Calculated properties

crystal	symmetry	case	method	remark	surface energy [J/m2]	experiment
fergusonite yttrium orthoniobate(010) surface	No. 15	film thickness 16.4 Å	DFT-PBEsol	-	1.30	-
trigonal MnZnOS(11-20) surface	No. 156	film thickness 7.3 Å	DFT-PBE	-	0.35	-
rhombohedral CSi3(11-20) surface	No. 160	film thickness 6.6 Å	DFT-PBEsol	-	1.13	-
tetragonal SrTiO3	I4/mcm	(100) surface, 5.5 Å film	DFT-PBE	doubtful: it includes the strain energy of another functional's geometry	0.82	-
hexagonal nickel monosulfide(10-10) surface	-	film thickness 5.9 Å	MACE-MPA-0 (machine-learned potential)	-	0.53	-
orthorhombic Hf2TiC3(010) surface	No. 71	film thickness 4.5 Å	DFT-PBEsol	-	1.99	-
orthorhombic Lu3Pt2NiBi3(010) surface	No. 44	film thickness 20.6 Å	PET-OMat-S+D3(BJ) (machine-learned potential)	-	1.39	-
tetragonal MgCuO2(001) surface	No. 141	film thickness 9.1 Å	PW91	doubtful: it includes the strain energy of another functional's geometry	0.26	-
Na4H3F	P4/mmm	(110) surface, 4.7 Å film	DFT-PBE	doubtful: it includes the strain energy of another functional's geometry	0.21	-
cubic NiMg(110) surface	No. 221	film thickness 6.4 Å	EAM (force field)	-	0.82	-
SiO2	P21	(100) surface, 4.3 Å film	DFT-PBEsol	-	0.54	SiO2 (phase not stated): mean surface energy 0.307 J/m² (silica)
hexagonal hafnium monosilicide(10-10) surface	No. 194	film thickness 9.6 Å	DFT-PBEsol	-	1.52	-
rhombohedral gallium(III) nitride(11-20) surface	No. 166	film thickness 4.7 Å	DFT (LDA)	doubtful: it includes the strain energy of another functional's geometry	1.57	-
Rb4HCl3	P4/mmm	(110) surface, 12.9 Å film	PBE+D3(BJ)	doubtful: it includes the strain energy of another functional's geometry	0.18	-
B1 caesium chloride(001) surface	-	film thickness 13.8 Å	DFT-PBEsol	-	0.10	-
cubic Li2AgSn(110) surface	No. 216	film thickness 7.0 Å	DFT-PBEsol	doubtful: it includes the strain energy of another functional's geometry	0.82	-
rhombohedral ordered PbS0.5Se0.5(11-20) surface	No. 166	film thickness 4.2 Å	DFT-PBE	doubtful: it includes the strain energy of another functional's geometry	0.16	-
rhombohedral ordered AlAs0.5Sb0.5(11-20) surface	No. 160	film thickness 8.4 Å	optB88-vdW	doubtful: it includes the strain energy of another functional's geometry	0.70	-
tetragonal scandium orthotantalate(100) surface	No. 119	film thickness 5.9 Å	DFT-PBEsol	-	1.06	-
orthorhombic ordered AlP0.2As0.6Sb0.2(010) surface	No. 44	film thickness 4.1 Å	DFT-PBE	-	0.55	-
orthorhombic Sc2Ta2GaAs(110) surface	No. 22	film thickness 11.4 Å	PET-OMAD-S (machine-learned potential)	-	1.82	-
Sc2TaNbO8	Immm	(001) surface, 3.4 Å film	DFT-r2SCAN	-	1.07	-
tetragonal Tl2FeGeTe4(100) surface	No. 121	film thickness 4.1 Å	DFT-PBE	doubtful: it includes the strain energy of another functional's geometry	0.20	-
hcp Ag	P63/mmc	(0001) surface, 9.5 Å film	PET-OMAD-S (machine-learned potential)	-	0.97	Ag (Fm-3m): mean surface energy 1.14 J/m² (crystal-vapor)